DFT results

crystal	space group	system	method	remark	result
Pb3GeS4	Amm2	-	PBEsol	doubtful	mean electronic relative permittivity 17.36; long-wavelength refractive index (mean over directions) 4.167
Ti2Rh2AsP	P-4m2	on the lattice of Zr2Rh2AsP	PBEsol	doubtful	mean electronic relative permittivity 19.75; long-wavelength refractive index (mean over directions) 4.444
BaSr3H4N4	Imm2	-	PBEsol	doubtful	mean electronic relative permittivity 4.626; long-wavelength refractive index (mean over directions) 2.151
CuSc3O6	P-1	-	r2SCAN	doubtful	mean electronic relative permittivity 6.071; long-wavelength refractive index (mean over directions) 2.464
Ba3Lu4O9	R32	+2% biaxial strain in the (0001) plane, other dimensions held	r2SCAN	-	mean electronic relative permittivity 3.979; long-wavelength refractive index (mean over directions) 1.995; birefringence (extraordinary less ordinary index) 0.033
β-TaNO	P21/c	-	r²SCAN+D3(BJ)-ATM	-	mean electronic relative permittivity 7.896; long-wavelength refractive index (mean over directions) 2.810
PbMg2SiAs4	I-4	-	PBEsol	doubtful	mean electronic relative permittivity 13.93; long-wavelength refractive index (mean over directions) 3.732
AuPO4 (gold(III) phosphate)	C2/c	-	r2SCAN	-	mean electronic relative permittivity 3.867; long-wavelength refractive index (mean over directions) 1.966